{"formula": "AlSb", "sg": "F-43m", "case": "V_Sb, +3 charge state, excluding phonon scattering by free carriers", "xc": "r2SCAN + T-matrix and Boltzmann transport", "remark": "this method missed its lab check on dopants that give free carriers; the defect's scattering is probably a little low; rough, as it's largely extrapolated to long waves; a lower structure may have been missed; this charge state may not be the stable one", "lattice thermal conductivity at room temperature for a defect concentration of 1 × 10²¹ cm⁻³ [W/m·K]": 3.84}